Computed values

We ran GGA-PBE on MoNiSi in F-43m and found that its magnetic moment is 0.5 μ_B/atom. Experimentally, SiO2 (amorphous, fused silica) at ambient pressure has a band gap of 9.0 eV (298 K). When pyrite-type SiO2 in Pa-3, cubic (at 8 GPa) is calculated with HSE06@PBE, the calculated energy gap is 6.4 eV. When Li3Zn in Fm-3m, cubic is calculated with GGA-PBEsol, the average DOS within approximately ±0.2 eV of the Fermi level is 0.457 states/eV per atom, the mean Fermi velocity ⟨vF⟩ is 7.420 10⁵ m/s, the GH is 9.33 GPa, the modulus of elasticity (Hill average) is 24.93 GPa, the elastic tensor component C11 is 28.21 GPa and the elastic tensor component C12 is 23.93 GPa. We ran PET-OMAD-S (machine-learned potential) on La2Pd2ZnSn in Pc, monoclinic (under biaxial strain of +2.4% in the (100) plane, other dimensions fixed) and found that its energy difference ΔE with respect to the unstrained lattice is 11.60 meV per atom and its mean in-plane stress (negative in compression) is 3.171 GPa. When cubic spinel ZnAl2S4 is calculated with GGA-PBEsol, the B0 is 93 GPa. We ran LDA on LaPt2Si in R-3m, rhombohedral (in the LaNi2Si lattice) and found that its average DOS within approximately ±0.2 eV of the Fermi level is 0.449 states/eV per atom and its mean Fermi velocity ⟨vF⟩ is 6.535 10⁵ m/s. When InGa2AlO6 in R3, rhombohedral is calculated with PBE0@PBE, the calculated energy gap is 4.7 eV. When HfRuTi2O8 in C2/m, monoclinic is calculated with TPSS, the magnetic moment is 0.0 μ_B/atom. We ran LDA on ordered Sn0.75Ge0.25O2 in Pmmm, orthorhombic (under biaxial strain of -1.5% in the (001) plane, other dimensions fixed) and found that its hole effective mass mh* harmonically averaged over directions is 1.517 m₀. We ran HSE06@PBE on InGaAlN3 in Cc, monoclinic and found that its calculated direct gap Eg,dir is 2.871 eV. When NaLaHf2O6 in Pmm2, orthorhombic is calculated with GGA-PBEsol (remark: doubtful), the hole effective mass mh* harmonically averaged over directions is 1.786 m₀. When BiBr in C2/m, monoclinic is calculated with r2SCAN+D3(BJ) (remark: without LO-TO splitting), the highest optical phonon frequency at Γ is 150 cm⁻¹. When Er3Co3Bi4 in I-43d is calculated with GGA-PBE, the a-axis length is 9.674 angstrom. When TaWCSi in R3m is calculated with GGA-PBE, the average DOS within approximately ±0.2 eV of the Fermi level is 0.721 states/eV per atom and the mean Fermi velocity ⟨vF⟩ is 4.143 10⁵ m/s. When GeTiO4 in P6_3, hexagonal (in the GeSiO4 lattice) is calculated with GGA-PBE, the hole effective mass mh* harmonically averaged over directions is 2.549 m₀. We ran RPBE on GeSi2O6 in C2, monoclinic and found that its calculated energy gap is 5.0 eV.